First-principles data

rev-vdW-DF2 run on Ti(CH3C(CH2)CH3)(N(CH3)2)2Cl adsorbed on Al-terminated γ-TiAl(110) (remark: some starts fell apart, so it may be short-lived) finished: shortest bond from adsorbate Ti to surface Al = 2.77 Å, shortest bond from adsorbate Ti to surface Ti = 2.78 Å, shortest bond from adsorbate C to surface Al = 2.10 Å, shortest bond from adsorbate N to surface Al = 1.95 Å, shortest bond from adsorbate Cl to surface Al = 2.42 Å, Ti-C bond length within the adsorbate = 2.22 Å
rev-vdW-DF2 run on TiCp2 adsorbed on Al-terminated Al3Ti(110) (remark: a bond is so stretched that an adsorbate may be little more than its pieces; some starts fell apart, so it may be short-lived) finished: shortest bond from adsorbate Ti to surface Al = 2.75 Å, shortest bond from adsorbate C to surface Al = 2.29 Å, longest Ti-C bond length within the adsorbate = 2.44 Å, longest C-C bond length within the adsorbate = 1.43 Å